SnSiGe2 (11-20) (R3m, No. 160), 4.1 Å film, hydrogen-capped / r²SCAN / electron affinity 2.94 eV
CoMgO2 (Pc, No. 7) / HSE / largest spin moment on one atom 2.433 μB
GaInAs2 (11-20) (P3m1, No. 156), 6.3 Å film / PBE+D3(BJ) / theoretical smallest direct gap 1.265 eV [expt.: Ga0.5In0.5As (alloy, F-43m): band gap = 0.72 eV (polycrystal, 300 K, direct, n = 5e16 to 2.5e18 cm-3, photoconductivity)]
SnSSe, arsenic-on-selenium substitution (As_Se) in a sheet, 14.3% As / HSE (remark: doubtful: the k-mesh, or the interpolation on it, may be too coarse) / work function 6.21 eV
Al5PAs4 (Cm), (010) surface, 4.0 Å film / GGA-PBEsol / electron affinity 3.81 eV
rhombohedral elemental bismuth / DFT-LDA (remark: doubtful) / density of states within about 0.2 eV of the Fermi level 0.041 states/eV per atom
1T-tantalum disulphide (P-3m1, No. 164), two-dimensional crystal, 3 layers / rVV10 / density of states within about 0.2 eV of the Fermi level 0.554 states/eV per atom
Ni3MnF8 (P2/m, No. 10), neutral nickel vacancy (V_Ni) (site 1 of 2), 24-atom cell / GGA-PBEsol / mean outward shift of the defect site's first shell of neighbours 0.184 Å / largest shift of a host atom 0.249 Å
columbium carbide (I4/mmm, No. 139), under +1.6% of biaxial strain in the (001) plane / GGA-PBEsol / lattice constant a 3.196 Å / lattice constant c 4.420 Å
Co3Ge2SeS (R3m, No. 160) / PET-OMat-S (machine-learned potential) / shear modulus (Hill average) 53.40 GPa / Young's modulus (Hill average) 136.0 GPa / highest zone-centre vibration of the computed cell 435.0 cm⁻¹
Al4Ga3P7 (R3m, No. 160), cadmium-on-gallium substitution (Cd_Ga) (site 3 of 3), 1 in 9 / r²SCAN / lattice constant a 3.876 Å / lattice constant c 66.61 Å / mean distance from the doped site to its 4 nearest neighbours 2.519 Å / change in volume per atom 0.980 %
Ru2GeSi (001) (P2_1, No. 4), 9.6 Å film / GGA-PBE / work function 4.52 eV
hexagonal tungsten monocarbide, neutral tungsten vacancy (V_W), 36-atom cell / SCAN / density of states within about 0.4 eV of the Fermi level 0.236 states/eV per atom
SnGeN2 (Ima2), (010) surface, 3.8 Å film / GGA-PBEsol / ionization potential 5.01 eV
AlIn2Sb3 (11-20) (P3m1, No. 156), 9.1 Å film / HSE06@PBE / ionization potential 4.98 eV
In2TeS, two-dimensional crystal / DFT-LDA (remark: doubtful) / ionization potential 6.06 eV
In2Zn3Te6 (P3m1, No. 156), germanium-on-indium substitution (Ge_In) (4-fold site), 1 in 6 / r²SCAN (remark: doubtful: the moment doesn't fit the electron count, so bands are partly filled on this k-mesh) / net spin moment of the cell 0.556 μB / largest spin moment on one atom 0.049 μB
α-tungsten silicide (101), 11.9 Å film / GGA-PBEsol / surface energy 2.43 J/m2
Ga2InScO6 (10-10) (P-3m1, No. 164), 11.5 Å film / GGA-PBEsol / surface energy 1.03 J/m2
titanium orthosilicate (010) (Cmmm, No. 65), 15.9 Å film / HSE / electron affinity 6.18 eV
InF3 (R-3c), (11-20) surface, 13.5 Å film / HSE06@PBE / electron affinity 6.31 eV
W2MoSi6 (C222), (001) surface, 6.6 Å film / GGA-PBEsol / work function 4.43 eV
ThBaTe4 (110) (C2/m, No. 12), 11.4 Å film / r²SCAN / surface energy 0.52 J/m2
Ge4SeS3 (Pm, No. 6) / HSE / theoretical band gap 1.55 eV